Computed values

At the HSE06 level, PbZrO3 [R-3c] (+3% shear strain between [1-100] and [0001]) shows a calculated band gap of 3.49 eV. At the HSE06 level, InGaB4As6 [Cm] (uniaxial [001] strain of -1%) shows a calculated band gap of 0.85 eV. According to HSE06@PBE, a two-dimensional structure of Sb4SSeTe4 (uniaxial strain of +1% parallel to the shortest primitive vector) has a calculated band gap of 1.14 eV. According to HSE06, Cu2NiSnO4 [P2/m] (↑↑ spin arrangement) has a calculated band gap of 1.93 eV.